DFT results

crystal, system, theory, remark, segregation energy relative to the same defect in bulk WSi2 (negative = favourable) [eV]
diffusion of the interstitial O along the (114)[1-10] symmetric tilt grain boundary in C11b WSi2, -, DFT-PBEsol, not checked against measurements, -2.45
diffusion of the interstitial H along the coincidence interface of tetragonal WSi2(110) with Ta-terminated WC-type TaN(0001), "matched at 4:9 surface cells, rotated by 0.2°, TaN strained by 3.1% and 2.3%", DFT-PBEsol, the same calculation in r2SCAN missed its lab check; an idealized interface, -1.34